Simulation summary

Compound, Space group, System, Theory, Remark, Result
In-Zn-O in the amorphous phase (In:Zn at. ratio 1:3), -, "Zn atom (bonded to 4 O at 1.95 to 2.01 Å) (the higher in coupling of 2 such), non-defective cell, melt-quench realization 5", HSE06 on r2SCAN geometries, such values missed their lab check; a learned potential made the glass, quadrupole coupling C_Q of ⁶⁷Zn 18.0 MHz
InGaZnO4, P2/m, "Sn on Ga's site next to a vacancy of Zn, with its cations ordered, net spin 1 μB at charge 0 and 0 μB at charge -1", DD-r2SCAN, one charge is never the lowest (negative U); such values missed their lab check, "relaxation energy (charge 0, from the geometry of charge -1) 1.06 eV; Huang Rhys factor (charge 0, from the geometry of charge -1) 31; effective phonon energy (charge 0, along the 0/-1 configuration coordinate) 30 meV; relaxation energy (charge -1, from the geometry of charge 0) 1.23 eV; Huang Rhys factor (charge -1, from the geometry of charge 0) 32; effective phonon energy (charge -1, along the 0/-1 configuration coordinate) 34 meV"
gas-phase silylation Ir(EtCp)(CO)2 + SiH4 → Ir(SiH3)(CO)2 + EtCpH, -, EtCpH: 1-ethylcyclopentadiene, PBE0-D3(BJ)//ωB97X-D3(BJ), not checked against measurements, "transition-state enthalpy at 298 K (relative to the separated reactants, singlet path, step 1 of 2) 106.0 kJ/mol"
InP, -, "pair made of O replacing P and Si replacing In (O_P–Si_In), Cs-symmetric defect, net charge 0", RPBE at r2SCAN's lattice, -, "bond length Si-O (at the defect, 64-site cell, one k-point) 1.639 Å"
defect complex of C_O and H near the interface of amorphous HfO2 on amorphous InGaZnO4, -, "z = 0.9 Å into amorphous InGaZnO4, with z = 0 at interface 1", HSE06, one site in one model, net spin moment (charge state +5) 0.00 μB
Mo, Im-3m, "kink in the step along [1-11] on the (110) surface, unreconstructed, from the vicinal (17 14 -5) and (15 10 -3) surfaces with kinks 11.7 and 9.9 Å apart and terraces 9.1 and 8.7 Å wide, mean of its two sorts of kink", LDA on rescaled PBEsol geometries, the same calculation in r2SCAN+rVV10 missed its lab check, mean distance between thermal kinks (estimated at 25 °C for independent kinks) 32000 nm; mean distance between thermal kinks (estimated at 200 °C for independent kinks) 330 nm
aqueous cleavage of the Si-H bond of SiH3-H by HF2⁻ with NH4⁺, -, "associative reaction path, 1 M etchant as a preformed complex, 3 added explicit waters", PBE0-D3(BJ)/SMD//B3LYP-D4, this method missed its lab check; the change with temperature is unreliable, "log10 of the Eyring rate per bond in s⁻¹ (80 °C, 1 mol/L of preassociated etchant) 1.7"
amorphous In-Ga-Zn-O (In:Ga:Zn = 5:1:6), -, "O atom (bonded to 3 In and 1 Zn; 2.61 Å from the defect) at an O vacancy with one H 2.5 Å away (charge -1; as H on metal; the missing O was bonded to 2 In and 2 Zn; the metals nearest to the vacant site are In at 1.6 Å, In at 1.9 Å, In at 2.5 Å, Zn at 2.5 Å and Zn at 2.8 Å)", HSE06 on r2SCAN geometries, "such values missed their lab check; a learned potential made the glass; it may ionize in a larger cell; metals trap two of the electrons, and in HSE06 such forms are almost never as stable as charge +1; includes a lasting rearrangement of the glass", quadrupole coupling C_Q of ¹⁷O 2.93 MHz
CH2CH* → CH2* + CH* on Al/Ru-terminated RuAl(110), -, -, optB88-vdW//rev-vdW-DF2, not checked against measurements, reaction energy (each species adsorbed separately) -0.13 eV
ordered Mg0.125Zn0.875Se, F-43m, "Sc replacing Mg (Sc_Mg), atomically ordered alloy", HSE06, a further charge may be stable; this method missed its lab check, highest stable charge 1 e; lowest stable charge 0.00 e
ordered Hf0.5Zr0.5O2, Pc, "N replacing O (N_O), O site, 2 Hf + 1 Zr neighbours at a mean 2.11 Å, net moment 1 μB at charge +2 and 0 μB at charge +1, metastable form at charge +2", r²SCAN, "the host also self-traps holes; such barriers missed their lab check, and real ones can be far lower", classical capture barrier from the configuration-coordinate curves (hole capture at charge +1) 0.02 eV; Marcus capture barrier (hole capture at charge +1) 0.03 eV
clean InN(0001)-(2×2) surface with In adatoms, -, "reaction NH3(g) → NH2* + H* (dissociative adsorption; NH2 goes to the In rest atom and H to the In adatom) at an adatom and the nearest rest atom (bare In and bare In), surface cell area 1.30 nm²", rev-vdW-DF2//r2SCAN+rVV10, r2SCAN+rVV10 missed its lab check on barriers; its electronic state is in doubt; the path was followed in a higher electronic state, transition-state energy (relative to the separated reactants) 0.24 eV; reverse barrier 1.46 eV
the reaction SiH3Cl* → SiH2Cl* + H* on Ni/Si-terminated NiSi(111) precovered with 1.9 dmap per nm², -, "1.54 nm² cell, dmap: 1-dimethylamino-2-propoxide", RPBE//rev-vdW-DF2, the layer rearranges into a lower form than its reference; the layer has a lower arrangement that the search missed, reverse activation barrier from the separately adsorbed products 1.27 eV
AlN, -, "pair made of Be replacing Al and Sc replacing Al (Be_Al–Sc_Al), charge +1, spin 1, about C1 symmetry, nucleus: Al with 4 N at 1.86 to 1.89 Å, 1.89 Å from the atom with the most spin", DD-PBE0 on HSE06 geometries, the isotropic part lacks core polarization, isotropic ²⁷Al hyperfine coupling a -13.6 MHz; axial ²⁷Al hyperfine coupling b (A∥ = a + 2b) 0.45 MHz
tetragonal GeO2, -, "pair made of F replacing O and a vacancy on the O sublattice (F_O–V_O), charge 0, spin 1/2, about C2v symmetry, nucleus: O with 3 Ge at 1.84 to 1.99 Å, 1.99 Å from the atom with the most spin, mean of 4 alike", r2SCAN on HSE06 geometries, -, quadrupole coupling eQVzz/h of ¹⁷O 7.36 MHz; net spin on the atom (in its Voronoi cell) 0.048 electrons
a single Ir adatom at a close-packed step of W(110), -, -, transition-state theory on RPBE with r2SCAN+rVV10's prefactor, the same calculation in r2SCAN+rVV10 missed its lab check on barriers, rate per path of descending the step by a hop (25 °C) 9.6e-07 s⁻¹; rate per path of descending the step by a hop (100 °C) 0.0041 s⁻¹